Within DFT-PBE, PbSbAsO6 (P312, #149) is found to have a calculated bandgap of 2.07 eV.
A 2D sheet of ScSbSe2Te (R3m, #160) (thickness 1 layer) was studied in DFT (LDA), where its calculated bandgap equals 1.30 eV.